Computed values

MS-B86bl run on NaCl-type CdSe, biaxial ε_∥ = -1%, (001) plane finished: density of states N(E) averaged over approximately E_F ± 0.2 eV = 0.247 states/eV per atom, mean carrier speed at the Fermi energy = 3.597 10⁵ m/s, strain energy = 2.063 meV atom⁻¹, ⟨σ_∥⟩ (tension positive) = -1.222 GPa
LDA run on PtAl4 (space group I4/mmm) finished: density of states N(E) averaged over approximately E_F ± 0.2 eV = 0.340 states/eV per atom
r²SCAN run on Au1 Ba2 Cu1 (space group P4/mmm) finished: density of states N(E) averaged over approximately E_F ± 0.2 eV = 0.875 states/eV per atom, direction-averaged Drude plasma frequency = 5.128 eV, ω_p (basal plane) = 5.189 eV, Drude plasma frequency for light polarized along c = 5.002 eV, directionally averaged resistivity–mean free path product = 11.59 10⁻¹⁶ Ω m², resistivity–mean free path product in the basal plane = 11.29 10⁻¹⁶ Ω m²
optB88-vdW run on FeB-type TiSi (space group Pnma) finished: density of states N(E) averaged over approximately E_F ± 0.2 eV = 0.318 states/eV per atom
optB88-vdW run on La2 Se1 Sn1 (space group R-3m) finished: density of states N(E) averaged over approximately E_F ± 0.2 eV = 0.388 states/eV per atom, mean carrier speed at the Fermi energy = 3.787 10⁵ m/s
HSE06 run on C1 Hf3 N4 Ti2 (space group P-6m2) finished: density of states N(E) averaged over approximately E_F ± 0.2 eV = 0.501 states/eV per atom
LDA run on C54 TiSi2 (space group Fddd) finished: density of states N(E) averaged over approximately E_F ± 0.2 eV = 0.374 states/eV per atom
rMGGAC run on Co3 N1 (space group P6322), ε_[0001] = -0.75%, uniaxial finished: density of states N(E) averaged over approximately E_F ± 0.2 eV = 0.830 states/eV per atom, near-E_F spin polarization = -71.03 %, largest atomic spin magnetic moment = 1.392 Bohr magnetons
GAM run on La1 Pd2 Sn2 (space group C2/m) (remark: doubtful: it relaxed to a cell whose proportions differ from the given one's by over 8%) finished: density of states N(E) averaged over approximately E_F ± 0.2 eV = 0.719 states/eV per atom
PBEsol run on Ta3Cr (space group P4/mmm), +1% biaxial strain in the (100) plane finished: density of states N(E) averaged over approximately E_F ± 0.2 eV = 1.223 states/eV per atom, mean carrier speed at the Fermi energy = 4.370 10⁵ m/s, strain energy = 2.390 meV atom⁻¹, ⟨σ_∥⟩ (tension positive) = 2.208 GPa
r²SCAN run on C4 Ta2 W1 Zr1 (space group Cmmm) finished: density of states N(E) averaged over approximately E_F ± 0.2 eV = 0.287 states/eV per atom
r²SCAN run on NiSi2 (space group Fm-3m), +6.75% shear strain between [110] and [001] finished: density of states N(E) averaged over approximately E_F ± 0.2 eV = 0.292 states/eV per atom, mean carrier speed at the Fermi energy = 6.197 10⁵ m/s, strain energy = 17.79 meV atom⁻¹, shear stress = 5.891 GPa
HSE06 run on ScTiN (space group P3m1) finished: density of states N(E) averaged over approximately E_F ± 0.2 eV = 0.522 states/eV per atom, mean carrier speed at the Fermi energy = 3.278 10⁵ m/s
HSE06 run on Ga1 Li1 Mo1 Os1 (space group F-43m), same cell size and shape as LiMoOsAl finished: density of states N(E) averaged over approximately E_F ± 0.2 eV = 0.041 states/eV per atom
optPBE-vdW run on Ge2 Ti1 (space group Fddd), same cell size and shape as TiSi2 finished: density of states N(E) averaged over approximately E_F ± 0.2 eV = 0.342 states/eV per atom
HSE06 run on anti-NiAs-type NbN, ε_[1-100] = +1.5%, uniaxial finished: density of states N(E) averaged over approximately E_F ± 0.2 eV = 0.131 states/eV per atom, strain energy = 4.284 meV atom⁻¹, σ_uniaxial (tensile > 0) = 8.450 GPa
r²SCAN run on Sb1 Sr1 Ti1 (space group I4/mmm), same cell size and shape as SrScSb finished: density of states N(E) averaged over approximately E_F ± 0.2 eV = 0.544 states/eV per atom, near-E_F spin polarization = 93.22 %, largest atomic spin magnetic moment = 1.645 Bohr magnetons
OFR2 run on CaTiPt2Ga (space group I-4m2) finished: density of states N(E) averaged over approximately E_F ± 0.2 eV = 0.861 states/eV per atom
r2SCAN+rVV10 run on CaMoB4 (space group P6/mmm) finished: density of states N(E) averaged over approximately E_F ± 0.2 eV = 0.200 states/eV per atom, direction-averaged Drude plasma frequency = 4.627 eV, ω_p (basal plane) = 5.365 eV, Drude plasma frequency for light polarized along c = 2.584 eV, directionally averaged resistivity–mean free path product = 15.26 10⁻¹⁶ Ω m², resistivity–mean free path product in the basal plane = 11.61 10⁻¹⁶ Ω m²
PBEsol run on Sr2MgZn (space group P4/mmm), +3.38% shear strain between [100] and [001] finished: density of states N(E) averaged over approximately E_F ± 0.2 eV = 0.750 states/eV per atom, mean carrier speed at the Fermi energy = 4.228 10⁵ m/s, strain energy = 2.765 meV atom⁻¹, shear stress = 0.802 GPa
OFR2 run on In1 Nb6 Sn1 (space group Pm-3), ε_[001] = -2%, uniaxial finished: density of states N(E) averaged over approximately E_F ± 0.2 eV = 1.424 states/eV per atom
HSE06 run on In2Te (space group Cmcm), +2% biaxial strain in the (100) plane finished: density of states N(E) averaged over approximately E_F ± 0.2 eV = 0.273 states/eV per atom, strain energy = 3.378 meV atom⁻¹, ⟨σ_∥⟩ (tension positive) = 0.868 GPa
SCAN run on Au1 In1 Sn1 Zr1 (space group Pmmm) finished: density of states N(E) averaged over approximately E_F ± 0.2 eV = 0.362 states/eV per atom, mean carrier speed at the Fermi energy = 6.507 10⁵ m/s
r2SCAN+SOC run on AlAuOSe (space group Cmme) finished: density of states N(E) averaged over approximately E_F ± 0.2 eV = 0.117 states/eV per atom